hexagonal HgPd3Tl2 in P6/mmm, #191 | DFT (r2SCAN) | majority-minus-minority spin polarisation of the current: 0.0 %
orthorhombic AcAu3Ba2Si3 in Amm2, #38 | r²SCAN+rVV10 | majority-minus-minority spin polarisation of the current: 0.0 % | v_F (rms): 4.37 10⁵ m/s | lowest plasma frequency ω_p along any direction: 2.36 eV | ρλ: 24.3 10⁻¹⁶ Ω m² | best-axis ρλ product: 16.9 10⁻¹⁶ Ω m² | ρ_0λ along the worst transport axis: 33.7 10⁻¹⁶ Ω m²
tetragonal CrGe3Nb4 in I4/mcm, #140 | DFT (r2SCAN) | majority-minus-minority spin polarisation of the current: 0.0 % | lowest plasma frequency ω_p along any direction: 1.88 eV | largest principal plasma frequency: 2.18 eV | ρλ: 29.6 10⁻¹⁶ Ω m² | best-axis ρλ product: 26.2 10⁻¹⁶ Ω m² | ρ_0λ along the worst transport axis: 31.6 10⁻¹⁶ Ω m²
trigonal Ge3ScY4 in P-31m, #162 | DFT (PBE) | majority-minus-minority spin polarisation of the current: 0.0 %
3R-tantalum disulfide | DFT (r2SCAN) | majority-minus-minority spin polarisation of the current: 0.0 % | lowest plasma frequency ω_p along any direction: 0.60 eV | largest principal plasma frequency: 3.70 eV | ρλ: 16.6 10⁻¹⁶ Ω m² | best-axis ρλ product: 11.2 10⁻¹⁶ Ω m² | ρ_0λ along the worst transport axis: 365.2 10⁻¹⁶ Ω m²
KW3O9 in P6/mmm | r²SCAN+rVV10 | majority-minus-minority spin polarisation of the current: 0.0 % | v_F (rms): 8.10 10⁵ m/s | lowest plasma frequency ω_p along any direction: 2.85 eV | ρλ: 31.4 10⁻¹⁶ Ω m² | best-axis ρλ product: 18.2 10⁻¹⁶ Ω m² | ρ_0λ along the worst transport axis: 49.0 10⁻¹⁶ Ω m²
hexagonal Ge3Sc5 in P63/mcm, #193 | DFT (r2SCAN) | majority-minus-minority spin polarisation of the current: 0.0 % | lowest plasma frequency ω_p along any direction: 1.66 eV | largest principal plasma frequency: 1.74 eV | ρλ: 36.0 10⁻¹⁶ Ω m² | best-axis ρλ product: 29.3 10⁻¹⁶ Ω m² | ρ_0λ along the worst transport axis: 40.6 10⁻¹⁶ Ω m²
tetragonal RuSiY in P4/nmm, #129 | DFT (r2SCAN) | majority-minus-minority spin polarisation of the current: 0.0 % | lowest plasma frequency ω_p along any direction: 3.45 eV | largest principal plasma frequency: 3.46 eV | ρλ: 16.4 10⁻¹⁶ Ω m² | best-axis ρλ product: 16.1 10⁻¹⁶ Ω m² | ρ_0λ along the worst transport axis: 17.0 10⁻¹⁶ Ω m²